Computed values

[B2GP-PLYP-D3(BJ)//ωB97X-D3(BJ)] gas-phase reaction e + CH2(SiH3)2 → CH2SiH3⁺ + SiH3⁻ + e (ion-pair formation, rearranged cation), parent molecule: 1,3-disilapropane (remark: not checked against measurements): 0 K thermochemical threshold energy = 9.34 eV
[r²SCAN-D4//ωB97X-D3(BJ)] gas-phase ion-pair formation e⁻ + Mn(MeCp)(CO)2 → Mn(MeCp)(CO)⁻ + CO⁺ + e⁻ (remark: not checked against measurements; a ground state's spin is unsure): 0 K thermochemical threshold energy = 14.71 eV
[CCSD(T)//ωB97X-D3(BJ)] the gas-phase dissociative ionization e⁻ + GaH(NH2) → Ga(NH2) + H⁺ + 2 e⁻ (remark: not checked against measurements): 0 K thermochemical threshold energy = 14.88 eV
[PBE0-D3(BJ)//ωB97X-D3(BJ)] gas-phase ion-pair formation e⁻ + GeH3(tBu) → GeH2(tBu)⁺ + H⁻ + e⁻ (remark: not checked against measurements): 0 K thermochemical threshold energy = 9.82 eV